Compound  System  Functional  Remark  Result
amorphous phase of InGaZnO4 (270 K/ps quench)  In atom (bonded to 5 O; 2.67 Å from the defect) at an O vacancy holding one H (charge +1; as H on metal; the missing O was bonded to 2 In and 1 Ga; nearest metals Ga at 1.5 Å, In at 2.2 Å, In at 2.7 Å, Ga at 3.5 Å and Ga at 3.6 Å)  r2SCAN  not checked against measurements; a learned potential made the glass; without the cell's charged background, about 0.2 eV higher per unit of positive charge; with the core hole its sign may differ  In 1s XPS binding energy shift (initial-state approximation) referenced to the mean of all In sites in the defect-free film 0.54 eV; change in the atom's initial-state In 1s binding energy on introducing the defect 0.21 eV
NiSi(010) (clean surface, Pnma indexing, b = shortest axis)  -  r2SCAN ΔSCF on r2SCAN+rVV10 geometries  its lab check passed, but had no case like this; the thin slab distorts; the surface is metastable, as it has a lower form; its calibration, in a metal, may not carry over  bulk Ni 2p3/2 binding energy (interior line, referenced to the Fermi level, calibrated to one measured line) 853.74 eV